Simulation summary

compound, space group, system, theory, nearest N–Ti separation [angstrom], d(N–V_C) with the vacancy at the nearest ideal C site [angstrom]
titanium carbide, "Fm3̄m, cubic", "bound N–vacancy pair, with the vacancy on the C site,, N in 6-fold Ti coordination", r²SCAN, 2.16, 0.00